Calculated properties

When Al2InGaTeSeS2 [No. 6] is calculated with AM05 (remark: doubtful: the cell and its end members may not have kept one structure), the mixing enthalpy with respect to Pm In3GaTeSeS2 and Pm Al3GaTeSeS2 is 5.184 meV atom⁻¹.
When AlIn2GaTeSeS2 [No. 6] is calculated with HSE06 (remark: doubtful: it includes the strain energy of another functional's geometry), the mixing enthalpy with respect to Pm In3GaTeSeS2 and Pm Al3GaTeSeS2 is 26.83 meV atom⁻¹.